Calculated properties

Calculations on a free-standing (001) film of 6 cation layers cut from antipolar orthorhombic (Pbca) HfO2 (indexed on a 10.0 × 5.2 × 5.0 Å cell, with 2 × (O replaced by NH) on each face per 52 Å² cell) with LDA on r2SCAN+rVV10 geometries (remark: not checked against measurements; the bare film is only metastable) yield a reaction energy ΔE per replacement of O with NH on the pristine film, consuming NH3 and releasing H2O (negative if favourable) of 0.528 eV.